(NH2 + H)/Si(100)-(2×1) (one pair per dimer, all NH2 on one side of the row), surface N atom (bonded to 2 H and Si, and to Ta of the adsorbate; donating an H bond to N; 0.1 Å below the adsorbate-free surface's top heavy atom) beside intact adsorbed TaCl5, surface coverage 0.85 nm⁻²; r2SCAN+rVV10; smallest bond length d(N–H): 1.02 Å; max. N-H bond distance: 1.04 Å; interatomic distance between bonded N and Si atoms: 1.84 Å; substrate–adsorbate bond distance d(N–Ta): 2.27 Å; H···N hydrogen-bond length (as donor): 2.06 Å